Simulation summary

crystal & symmetry & case & method & relative energy E_rel (reference: P63mc ordering) [meV/atom] \\
\hline
TiSiC₂ & P3m1 & P3m1 order with 25% unlike pairs & GGA-PBE & -46.18 \\